First-principles data

Crystal  Symmetry  System  Theory  Remark  Result  experimental value
cubic Y2O3  Ia-3  Ca on Y's site next to a vacancy of Y  DFT-HSE06  Ca_Y–v_Y(-4) may not be converged; shallow levels aren't counted  lowest stable charge state -4 e  -
aluminium arsenide (AlAs)  -  substitutional Te on the As site neighboring substitutional C on the As site  DFT-r2SCAN  -  lowest energy found at a separation of 5.68 Å relative to the nearest-neighbor pair (charge state 0) 0.11 eV  -
Bi₂Pd₂Sr(001) surface  P4/nmm  outermost layer Sr, subsurface Bi and, on the other side, outermost layer Pd, subsurface 2 Bi  r²SCAN+rVV10  -  average surface energy 0.94 J/m^2; directionally averaged mean tensile surface stress f 0.0 N/m  -
Y₆C₂N  C2/m  -  r²SCAN+rVV10  -  layer height h from lowest to highest nucleus 2.75 Å; interlayer distance in the bulk crystal 6.04 Å; minimum interlayer atom–atom distance 3.92 Å  -
CsPrS2  R-3m  N on S's site, in the growth that favours it most  r²SCAN+rVV10 with HSE06 band edges  further charges may be stable  energy of defect formation with the Fermi level at the gap centre 1.60 eV  -
γ-manganese monosulfide(213̄0) surface  P6₃mc  outermost layer MnS, subsurface MnS, from the bulk band edges  DFT-HSE06  -  electron affinity χ 2.96 eV  -
ZnTi(BO3)2  P21/c  Ti vacancy  r²SCAN with HSE06 band edges  -  transition level ε(3-/4-) measured from the VBM 2.26 eV; transition level ε(3-/4-) measured down from the CBM 2.12 eV  -
InAsS3  Pnma  Se on As's site  DD-RSH-CAM  -  transition level ε(1+/0) measured from the VBM 0.90 eV; transition level ε(1+/0) measured down from the CBM 0.98 eV; transition level ε(0/1-) measured from the VBM 1.03 eV; transition level ε(0/1-) measured down from the CBM 0.85 eV  -
Ca₂SrP₂  P3̄m1  self-trapped electron  r²SCAN+rVV10  no self-trapped carrier was found  polaron binding energy 0.00 eV  -
InGdI₆  C2  -  r²SCAN+rVV10  -  magnetic moment 0.88 μB per atom  -
Au₂AgMg₃Y₃(101̄0) surface  P6̄2m  outermost layer YMgAg, subsurface Mg  DFT-r2SCAN  -  work function Φ 3.54 eV  -
LaAl3O6  C2/c  (110) surface, ending in O over LaAlO2  DFT-r2SCAN  -  surface energy 1.29 J/m^2  -
MgCa₂Li₄Si₂N₆  C2/m  Mg monovacancy  DFT-HSE06  -  transition level ε(2+/1-) measured from the VBM 0.34 eV; transition level ε(2+/1-) measured down from the CBM 4.24 eV; transition level ε(1-/2-) measured from the VBM 1.27 eV; transition level ε(1-/2-) measured down from the CBM 3.32 eV  -
PtCoSe₄  P2/m  -  r²SCAN+rVV10  -  layer exfoliation energy 40.5 meV/Å²; exfoliation energy per atom 154 meV/atom; Fermi-level DOS of the isolated layer 0.56 per eV per atom; Φ_monolayer 5.76 eV; layer height h from lowest to highest nucleus 2.76 Å  -
MgPSeS₂  C2/m  Se monovacancy  r²SCAN+rVV10 with HSE06 band edges  further charges may be stable  transition level ε(1+/0) measured from the VBM 0.38 eV; transition level ε(1+/0) measured down from the CBM 3.06 eV  -
Li2O  Fm-3m  Zn on Li's site  r²SCAN with HSE06 band edges  -  no. of unpaired electrons for defect charge +1 0.00; no. of unpaired electrons for defect charge 0 1; no. of unpaired electrons for defect charge -1 0.00  -
TaRhSr₄O₈(110) surface  Cmmm  outermost layer half a plane of Rh, subsurface Sr, from the bulk band edges  DFT-r2SCAN  -  electron affinity χ 1.79 eV  -
tilasite (CaMgAsO₄F)  -  substitutional Mn on the Mg site, in the growth limit that most favours this defect  r²SCAN with HSE06 band edges  -  energy of defect formation with the Fermi level at the gap centre 0.31 eV  -
Ba2CaAl2As4  C2/m  La on Ba's site  r²SCAN+rVV10 with HSE06 band edges  -  transition level ε(1+/0) measured from the VBM 0.82 eV; transition level ε(1+/0) measured down from the CBM 0.02 eV  -
AgMoO₆P  P2₁/c  H interstitial  DD-RSH-CAM  further charges may be stable  transition level ε(1+/0) measured from the VBM 2.73 eV; transition level ε(1+/0) measured down from the CBM 2.10 eV  -
Co₂MnGa₀.₅Sb₀.₅  Fm3̄m  random alloy  DFT-r2SCAN  -  average magnitude of the local Co spin moment (atomic spheres) 1.06 Bohr magnetons; average magnitude of the local Mn spin moment (atomic spheres) 3.27 Bohr magnetons; average magnitude of the local Ga spin moment (atomic spheres) 0.07 Bohr magnetons  -
hafnium dioxide (HfO₂)  Pca2₁  Hf monovacancy neighboring substitutional Si on the Hf site  DFT-r2SCAN  Si_Hf–v_Hf(-4) may not be converged; v_Hf(-4) may not be converged; v_Hf can rearrange into a lower defect  binding energy of the complex (Si_Hf× + V_Hf′′′′ → (Si_Hf–V_Hf)′′′′, positive means attraction) 1.33 eV  -
Tl₁₃Na₃K₈(101̄1) surface  R3̄m  outermost layer half a plane of Na, subsurface 2 K  DFT-r2SCAN  -  surface energy 0.29 J/m^2  -
dimolybdenum nitride (Mo₂N)  Pbcn  (001) slab, outermost layer Mo, subsurface N  DFT-r2SCAN  -  work function Φ 3.53 eV  Mo2N (phase not stated): work function 5.33 eV